We ran RPBE//rev-vdW-DF2 on the reaction Ru(chd)(CO)3* → Ru(cyclo[CH2CHCHCHCHCH])(CO)3* + H* on Ru(10-11) (chd: 1,3-cyclohexadiene) and found that its reaction barrier measured from the adsorbed reactant is 0.41 eV and its apparent activation energy relative to the gas-phase reactant is -1.17 eV.